Calculated properties

| Compound | Symmetry | Theory | Refractive index from the HSE06 hybrid functional | HSE06 birefringence | measured |
|---|---|---|---|---|---|
| Gd2O3 | R-3m | HSE06, on the structure from r²SCAN, of the electrons alone, at long wavelengths | 2.044 | 0.101 | Gd2O3 (C, Ia-3): refractive index = 1.977 (at 589 nm) |